Crystal, Space group, System, Functional, Remark, Result
AlS, P6_3/mmc, -, HSE06+D3, -, frequency of the lowest Γ-point optical mode (negative values denote imaginary frequencies) 17.87 cm⁻¹
Hg3S2Se, Imm2, lattice fixed to that of Cd3S2Se, PET-MAD-S 1.6 (machine-learned potential), -, frequency of the lowest Γ-point optical mode (negative values denote imaginary frequencies) 18.44 cm⁻¹
Nb4AlC2As, P-6m2, -, HISS+SOC, -, DOS near EF (about ±0.2 eV) 0.296 states/eV per atom
Ba2GeSe4, Ama2, "biaxial ε∥ = -0.8%, (001) plane", PET-OMAD-S (machine-learned potential), -, energy difference ΔE with respect to the unstrained lattice 0.459 meV per atom; ⟨σ∥⟩ (tension positive) -0.297 GPa
Mg2Zn2SSe3, P3m1, -, DFT (r2SCAN), without LO-TO splitting, highest-frequency Γ mode without LO–TO splitting 372 cm⁻¹
LaInS2, R3m, -, hybrid DFT (HSE06), -, V/N 29 Å3/atom
SrCuSn, P6_3/mmc, -, optB88-vdW, -, bulk modulus B0 42 GPa
Hg3Zn2S4Te, R3m, -, DFT (PBEsol), -, frequency of the lowest Γ-point optical mode (negative values denote imaginary frequencies) 20.67 cm⁻¹
Be3ZnTe4, P-43m, -, DFT (r2SCAN), -, V/N 24 Å3/atom
Cd2SnSiBi4, I-42m, -, MACE-MPA-0 (machine-learned potential), without LO-TO splitting, highest-frequency Γ mode without LO–TO splitting 260 cm⁻¹
FeCoNi2, P4/mmm, "biaxial ε∥ = -2%, (001) plane", DFT (r2SCAN), -, V/N 11 Å3/atom
LaIr2B2N, I4/mmm, [001] axis strained uniaxially by -0.8%, SevenNet-0 (machine-learned potential), -, V/N 13 Å3/atom
Ba2Rh2Al, R-3m, -, SevenNet-0 (machine-learned potential), without LO-TO splitting, highest-frequency Γ mode without LO–TO splitting 298 cm⁻¹
CaZnMo2O8, I-4, -, MACE-MPA-0 (machine-learned potential), -, V/N 13 Å3/atom
CuAl3P2Se2, P-4m2, "biaxial ε∥ = +2%, (001) plane", DFT (r2SCAN), -, strain component in the direction normal to (001) -2.245 %
VMoWS4, Cm, -, hybrid DFT (HSE06), not the ground state, E_f -0.9 eV per atom